- TlCu(SeO4)(OH) (P21/m): r2SCAN calculated volume deformation potential of the band gap a_V 0.59 eV, calculated change in the smallest direct energy gap per unit volumetric strain 0.69 eV, logarithmic derivative of the magnetic moment with respect to volume 0.00
- NaBaEuSi3O9 (P212121, #19): r2SCAN bulk/shear modulus ratio 2.06, compressional wave velocity 5.37 km s⁻¹, transverse sound velocity 2.91 km s⁻¹, Debye sound velocity v_D 3.25 km s⁻¹, Debye temperature 406 K, theoretical minimum κ_L 1.1 W m⁻¹ K⁻¹
- ordered BiSbTe1.5Se1.5 (R3m, #160): r²SCAN+rVV10 ⟨q_Bader⟩(Bi) 0.98 e, ⟨q_Bader⟩(Sb) 0.74 e, ⟨q_Bader⟩(Te) -0.37 e, ⟨q_Bader⟩(Se) -0.78 e
- Y4Ag3 (I4/mmm, #139): r2SCAN average volume of yttrium atoms by Bader partitioning 22.1 Å³, average volume of silver atoms by Bader partitioning 28.8 Å³
- Eu2Zn2As3 (C2/m, #12): r2SCAN elastic stiffness constant C44 47.2 GPa, elastic stiffness constant C55 39.4 GPa, elastic stiffness constant C66 34.3 GPa, elastic stiffness constant C15 -8.1 GPa, elastic stiffness constant C25 4.2 GPa, elastic stiffness constant C35 -5.5 GPa
- HfGeSe4 (Cmc21, #36): r²SCAN+rVV10 shifted to the HSE06 gap n_a(589 nm) 3.68, real part of the refractive index for E ∥ b at 589 nm 3.05, refractive index along the c axis at 589 nm 3.59
- Ag2Zn2Ga3 (C2/m, #12): r2SCAN real part of the dielectric constant at a wavelength of 633 nm -28, imaginary permittivity ε″ at 633 nm 25
- La4As2N2Se (C2/m, #12): r²SCAN+rVV10 interband absorption edge 0.59 eV, α_s (opaque sample) 72 %, VLT (10 nm film) 59 %, width of the energy range where the principal components of Re ε differ in sign 0.00 eV, average interband dielectric loss factor ε″ over the 800–2500 nm band 1.6
- Ti6Ru5Ga (Immm, #71), ruthenium-99 Mössbauer spectra: r2SCAN mean IS (vs. metallic Ru) 0.05 mm/s
- YCoOs (Imma): r2SCAN calculated band-gap energy 0.00 eV
- KNa2TiF6 (P1, #1): r²SCAN+U shifted to the HSE06 gap threshold energy for direct absorption of 1 per micrometer 7.95 eV, calculated absorption edge offset above E_g 4.55 eV, threshold energy for direct absorption of 10 per micrometer 8.31 eV, optical absorption coefficient for vertical transitions at a wavelength of 589 nm 0.00 per μm, ideal solar cell efficiency for a 0.5 μm thick absorber with direct absorption only 0.1 %
- Sc2NiPt3Ga2 (P3m1, #156): r2SCAN distance between the nearest nickel and gallium atoms 2.51 angstrom, distance between the nearest platinum and gallium atoms 2.55 angstrom, distance between the nearest scandium and platinum atoms 2.75 angstrom, distance between the nearest scandium and nickel atoms 2.78 angstrom
- Ru5PdAl6 (Immm, #71): r2SCAN ε_2^inter(0.5 eV) 69, ε_2^inter(0.75 eV) 23, ε_2^inter(1 eV) 13, ε_2^inter(1.25 eV) 8.1, ε_2^inter(1.5 eV) 6.1, ε_2^inter(2 eV) 7.2
- C8H24Ge2InP (P-1, #2): r²SCAN+rVV10 shifted to the HSE06 gap static refractive index n(0) 1.75, high-frequency dielectric constant ε_∞ 3.07, optical constant n at 589 nm 1.79, long-wavelength Δn 0.019, double refraction for 589 nm light 0.021, Abbe coefficient 29
- LaYZr2O7 (Imma, #74): r2SCAN electron DOS effective mass 0.86 m_0, N_c at room temperature 2e+19 per cm³, spacing of the two lowest CBs 1.03 eV, hole mass 1.8 m_0, DOS effective mass m*_DOS (holes) 3.4 m_0, 300 K effective density of valence-band states N_V 1.6e+20 per cm³
- Cu12VAs3S16 (R3c, #161): r2SCAN energy above the convex hull 22 meV/atom, cohesive energy of the solid 3.74 eV/atom, crystallographic density D_x 4.45 g cm⁻³